Calculated properties

When the neutral N interstitial in tetragonal Al4InAu3Ca2 in P-4m2, tetragonal (30-atom supercell, referenced to the pure elements) is calculated with PBEsol, the E_form is -0.41 eV. We ran r2SCAN on a neutral N monovacancy (next to 4 Hf and 2 Nb) in tetragonal Nb2Hf2CN3 in P4/mmm, tetragonal (32-atom supercell, referenced to the pure elements) (remark: doubtful) and found that its E_form is 2.80 eV. When a neutral Sr monovacancy in hexagonal Ag6Sr2Ba in P6/mmm, hexagonal (27-atom supercell, referenced to the pure elements) is calculated with r2SCAN+D4 (remark: doubtful: it includes the strain energy of another functional's geometry), the E_form is 2.84 eV. When a neutral Si monovacancy (next to 3 Nb, 5 Si, 1 Ta and 1 W) in orthorhombic WNbTaSi6 in Fmm2, orthorhombic (27-atom supercell, referenced to the pure elements) is calculated with r2SCAN, the E_form is 3.04 eV. We ran MACE-MPA-0 (machine-learned potential) on a neutral Ge-on-Pd antisite in rhombohedral PdPtGe4 in R-3m, rhombohedral (24-atom supercell, referenced to the pure elements) and found that its E_form is 1.72 eV. When a neutral Al monovacancy (site 4 of 5) in monoclinic Al7InN8 in Cm, monoclinic (32-atom supercell, referenced to the pure elements) is calculated with r2SCAN+D3(BJ)-ATM, the E_form is 9.44 eV. We ran r2SCAN on the neutral Li interstitial in orthorhombic SnSi11 in C222, orthorhombic (48-atom supercell, Si-rich conditions) (remark: doubtful) and found that its E_form is 0.14 eV. When a neutral Zr vacancy in HfZrCGe in P-6m2 (32-atom cell, from the pure elements) is calculated with optB88-vdW (remark: doubtful: it includes the strain energy of another functional's geometry), the E_form is 4.26 eV.